First-principles data

AlSiO3 (space group P-31m) / SevenNet-l3i5 (machine-learned potential) / cell volume per atom 11.3 A^3/atom
CuNbTe2 (space group P2_1/m), (010) slab, film thickness 5.7 Å / r²SCAN / surface formation energy 0.48 J/m^2
Zr4Hf4CN (space group C2/m) / PBEsol / theoretical band gap Eg 0.00 eV
MnVSn2Se8 (space group P-1) / r2SCAN+rVV10 (remark: not the ground state) / electronic density of states near the Fermi level (within about 0.4 eV) 0.410 states/eV per atom / spin polarisation in the vicinity of the Fermi level 48.35 % / Voigt–Reuss–Hill shear modulus 16.93 GPa / Hill-averaged Young's modulus 44.09 GPa / maximum local spin moment 3.499 μB / energy of mixing ΔE_mix (reference states: MnSnSe4 and VSnSe4, both in space group C2/m) 3.615 meV per atom
Cr2Ag2SbS6 (space group C2/m), (010) surface, 5.4 Å film / HSE06 / maximum local spin moment 2.843 μB
VHf3S2Se6 (space group Cm), 2D sheet, 1 ML / rVV10 / cleavage energy 0.40 J/m^2
Rh2La (space group P6_3/mmc) / r²SCAN / cell length a 5.402 Å / c-axis lattice parameter 8.910 Å / D_calc 10.17 g/cm3 / average nearest-neighbour interatomic distance 2.848 Å / minimum distance between any two atoms 2.696 Å
PtRb4As2 (space group R-3m), (11-20) slab, film thickness 14.5 Å / PBEsol / surface formation energy 0.27 J/m^2
Al3CuTi4 (space group P4/mmm), Al-site Sn (Sn_Al) (site 2 of 2), 1 in every 12 substituted / r²SCAN / electronic density of states near the Fermi level (within about 0.4 eV) 0.797 states/eV per atom
CdTlF2Br (space group P4mm), 2D sheet, 3L / r2SCAN+rVV10 / average nearest-neighbour interatomic distance 2.379 Å / geometric thickness (center to center of the outermost atoms) 19.80 Å / average interlayer spacing 7.314 Å
Ti4InC2P (space group P-6m2) / PET-OMat-S (machine-learned potential) / elastic constant C44 99.68 GPa / polycrystalline Poisson's ratio ν (Hill average) 0.224 / longitudinal wave velocity of the polycrystalline aggregate 7.022 km s⁻¹ / isotropic aggregate VS 4.189 km s⁻¹ / Debye temperature from elastic constants 573.9 K
Al6Ir5 (space group Immm) / SevenNet-0 (machine-learned potential) / wavenumber of the lowest-lying optical phonon at the Brillouin zone centre (negative if imaginary) 52.28 cm⁻¹